Calculated properties

NiCl2 surface with (10-14) orientation, reaction Ni* + Cl* + iPrOH(g) → Ni(OiPr)* + HCl(g) at a top Ni atom (originally bonded to 5 Cl), cell area 1.44 nm²; r2SCAN+rVV10 (remark: not checked against measurements); reaction energy of ligand uptake 0.48 eV
surface-fluorinated bixbyite In2O3(111) (F coverage: 3.4 atoms/nm²), reaction In(NMe2)2* + F* + HNMe2(g) → In(NMe2)3* + HF(g) at a top In atom (originally bonded to 3 O and 3 F), cell area 1.78 nm²; rev-vdW-DF2//r2SCAN+rVV10 (remark: not checked against measurements; a state may be metastable); reaction energy of ligand uptake 1.35 eV
CoCl2 surface with (10-14) orientation, reaction Co* + Cl* + CH3OH(g) → Co(OCH3)* + HCl(g) at a top Co atom (originally bonded to 5 Cl), cell area 1.49 nm²; r2SCAN+rVV10 (remark: not checked against measurements); reaction energy of ligand uptake 0.41 eV
α-cristobalite SiO2(101) at a surface fluorine density of 4.9 nm⁻², reaction Si* + F* + H2(g) → SiH* + HF(g) at a top Si atom (originally bonded to 3 O and 1 F), cell area 1.63 nm²; RPBE//r2SCAN+rVV10 (remark: not checked against measurements); reaction energy of ligand uptake 1.16 eV
adsorbate-free wurtzite ZnO(10-10), reaction Zn* + H(Me2amd)(g) → Zn(Me2amd)* + H* (on O) (Me2amd = N,N'-dimethylacetamidinate) at a top Zn atom (originally bonded to 3 O), cell area 1.34 nm²; rev-vdW-DF2//r2SCAN+rVV10 (remark: not checked against measurements); reaction energy of ligand uptake -2.13 eV
ZnF2(110) carrying one additional ZnF2 formula unit, reaction Zn(CH3)* + F* + Al(CH3)3(g) → Zn(CH3)2* + AlF(CH3)2(g) at the added Zn atom (originally bonded to 5 F), cell area 1.65 nm²; ωB97M-V//r2SCAN+rVV10 (remark: not checked against measurements; a state may be metastable); reaction energy of ligand uptake -0.23 eV
bare β-Ga2O3(010), reaction Ga(hfac)* + Hhfac(g) → Ga(hfac)2* + H* (on O) at a top Ga atom (originally bonded to 3 O), 1.37 nm² cell; ωB97M-V//r2SCAN+rVV10 (remark: not checked against measurements; a state may be metastable; crowded by its periodic images; the surface is metastable, as it has a lower form); reaction energy of ligand uptake -2.63 eV
YF3 surface with (010) orientation, reaction Y* + PMe3(g) → Y(PMe3)* at a top Y atom (originally bonded to 8 F), cell area 1.66 nm²; HSE06-D3(BJ)//r2SCAN+rVV10 (remark: not checked against measurements); reaction energy of ligand uptake -1.15 eV
β-ZrF4(100) with one added ZrF4 unit, reaction Zr(C2H5)* + F* + Zn(C2H5)2(g) → Zr(C2H5)2* + ZnF(C2H5)(g) at the added Zr atom (originally bonded to 6 F), 1.54 nm² cell; r2SCAN+rVV10 (remark: not checked against measurements); reaction energy of ligand uptake 0.99 eV
β-ZrF4(100), reaction Zr* + F* + Si(CH3)3(OCH3)(g) → Zr(OCH3)* + SiF(CH3)3(g) at a top Zr atom (originally bonded to 6 F), 1.54 nm² cell; RPBE//r2SCAN+rVV10 (remark: not checked against measurements); reaction energy of ligand uptake -0.47 eV
InF3 surface with (01-12) orientation, reaction In* + F* + Zn(C2H5)2(g) → In(C2H5)* + ZnF(C2H5)(g) at a top In atom (originally bonded to 6 F), cell area 1.17 nm²; RPBE//r2SCAN+rVV10 (remark: not checked against measurements; a state may be metastable); reaction energy of ligand uptake 0.36 eV
amorphous HfF4, reaction Hf(OCH3)* + F* + Si(CH3)3(OCH3)(g) → Hf(OCH3)2* + SiF(CH3)3(g) at a top Hf atom (originally bonded to 6 F), 1.39 nm² cell; HSE06-D3(BJ)//r2SCAN+rVV10 (remark: not checked against measurements; one site of one small amorphous model); reaction energy of ligand uptake -0.43 eV
chlorinated monoclinic HfO2(-111), with 9.2 Cl per nm², reaction Hf* + Cl* + HBr(g) → HfBr* + HCl(g) at a top Hf atom (originally bonded to 4 O and 3 Cl), 1.31 nm² cell; r2SCAN+rVV10 (remark: not checked against measurements; includes the strain of a crowded layer; may include a rearrangement of the surface); reaction energy of ligand uptake -0.03 eV
amorphous AlF3, reaction Al* + F* + SiBr4(g) → AlBr* + SiFBr3(g) at a top Al atom (originally bonded to 5 F), 1.39 nm² cell; rev-vdW-DF2//r2SCAN+rVV10 (remark: not checked against measurements; one site of one small amorphous model); reaction energy of ligand uptake -0.12 eV
GaN(0001), with three F for every four top Ga atoms, reaction Ga* + F* + SiCl4(g) → GaCl* + SiFCl3(g) at a top Ga atom (originally bonded to 3 N and 3 F), cell area 1.40 nm²; RPBE//r2SCAN+rVV10 (remark: not checked against measurements; the polar slab has an unscreened field); reaction energy of ligand uptake -0.77 eV
amorphous-state AlOF, reaction Al* + F* + Zn(C2H5)2(g) → Al(C2H5)* + ZnF(C2H5)(g) at a top Al atom (originally bonded to 4 F and 2 O), rebuilt surface geometry, in-plane cell area 1.39 nm²; RPBE//r2SCAN+rVV10 (remark: not checked against measurements; one site of one small amorphous model); reaction energy of ligand uptake 1.23 eV
SnF4 surface with (001) orientation, reaction Sn(SCH3)2* + F* + CH3SH(g) → Sn(SCH3)3* + HF(g) at a top Sn atom (originally bonded to 6 F), cell area 1.65 nm²; r2SCAN+rVV10 (remark: not checked against measurements; a state may be metastable); reaction energy of ligand uptake 0.30 eV
F-terminated α-Al2O3(0001) (15.3 F/nm²), reaction Al* + F* + Hdmae(g) → Al(dmae)* + HF(g) (dmae = 2-dimethylaminoethoxide) at a top Al atom (originally bonded to 3 O and 3 F), cell area 1.37 nm²; RPBE//r2SCAN+rVV10 (remark: not checked against measurements); reaction energy of ligand uptake 0.90 eV
Co(0001) carrying one adatom, reaction Co* + HCOOH(g) → Co(HCOO)* + 0.5 H2(g) at the added Co atom (originally bonded to 3 Co), cell area 1.31 nm²; rev-vdW-DF2//r2SCAN+rVV10 (remark: not checked against measurements; a state may be metastable); reaction energy of ligand uptake -1.28 eV
AgCl surface with (100) orientation, reaction Ag(NH3)* + NH3(g) → Ag(NH3)2* at a top Ag atom (originally bonded to 4 Cl), cell area 1.81 nm²; rev-vdW-DF2//r2SCAN+rVV10 (remark: not checked against measurements; a state is an ion pair, not a neutral adsorbed molecule; a state may be metastable; the whole slab distorted, so it may not be the real surface); reaction energy of ligand uptake -0.67 eV
LiF surface with (100) orientation, reaction Li* + F* + SiI4(g) → LiI* + SiFI3(g) at a top Li atom (originally bonded to 5 F), cell area 1.18 nm²; r2SCAN+rVV10 (remark: not checked against measurements); reaction energy of ligand uptake -0.09 eV
LaCl3 surface with (10-10) orientation, reaction La* + Cl* + CH3COOH(g) → La(CH3COO)* + HCl(g) at a top La atom (originally bonded to 8 Cl), cell area 1.96 nm²; ωB97M-V//r2SCAN+rVV10 (remark: not checked against measurements); reaction energy of ligand uptake -0.41 eV
amorphous-state GaF3, reaction Ga* + F* + HCl(g) → GaCl* + HF(g) at a top Ga atom (originally bonded to 5 F), cell area 1.39 nm²; r2SCAN+rVV10 (remark: not checked against measurements; one site of one small amorphous model); reaction energy of ligand uptake -0.36 eV
(0001) face of beta-Si3N4 bearing 6.0 fluorine atoms and 6.0 NH per square nanometer, reaction Si* + F* + SiI4(g) → SiI* + SiFI3(g) at a top Si atom (originally bonded to 3 N and 1 F), cell area 1.50 nm²; RPBE//r2SCAN+rVV10 (remark: not checked against measurements); reaction energy of ligand uptake 0.50 eV
LaF3 surface with (0001) orientation, reaction La* + F* + HCl(g) → LaCl* + HF(g) at a top La atom (originally bonded to 9 F), cell area 1.33 nm²; RPBE//r2SCAN+rVV10 (remark: not checked against measurements); reaction energy of ligand uptake 0.07 eV
fluorinated anatase TiO2(101) carrying 10.3 F/nm², reaction Ti(hfac)3* + F* + Hhfac(g) → Ti(hfac)4* + HF(g) at a top Ti atom (originally bonded to 4 O and 2 F), cell area 1.16 nm²; ωB97M-V//r2SCAN+rVV10 (remark: not checked against measurements; a state may be metastable; crowded by its periodic images); reaction energy of ligand uptake 0.48 eV
amorphous-state HfOF2, reaction Hf* + F* + CH4(g) → Hf(CH3)* + HF(g) at a top Hf atom (originally bonded to 6 F), cell area 1.39 nm²; r2SCAN+rVV10 (remark: not checked against measurements; one site of one small amorphous model); reaction energy of ligand uptake 2.40 eV
bare monoclinic HfO2(-111), reaction Hf(acnac)* + Hacnac(g) → Hf(acnac)2* + H* (on O) (acnac = 4-iminopent-2-en-2-olate) at a top Hf atom (originally bonded to 6 O), 1.31 nm² cell; r2SCAN+rVV10 (remark: not checked against measurements; a state may be metastable); reaction energy of ligand uptake -1.63 eV
δ-ZnCl2 cut to expose its (100) plane, reaction Zn(C2H5)* + Cl* + C2H6(g) → Zn(C2H5)2* + HCl(g) at a top Zn atom (originally bonded to 4 Cl), cell area 1.82 nm²; RPBE//r2SCAN+rVV10 (remark: not checked against measurements; a state may be metastable); reaction energy of ligand uptake 2.19 eV